First-principles data

Task: estimate the rev-vdW-DF2 result for the band of the antisymmetric deformation of CH3 bonded to N (8 modes per cell) at the reacting site after the step Hf-O-H* + SiH(NMe2)3 → Hf-O-SiH(NMe2)2* + HNMe2 (earlier: HfCl4 binds at O-H and loses Cl as HCl, then H2O replaces the grafted group's Cl with OH, releasing HCl (three times)) on α-cristobalite SiO2(101) surface with 4.9 single silanol groups per nm² (lateral cell size 1.6 nm²) (remark: such values missed their lab check in r2SCAN+rVV10; the product may have lower forms).
Answer: harmonic wavenumber (intensity-weighted mean) 1448 cm-1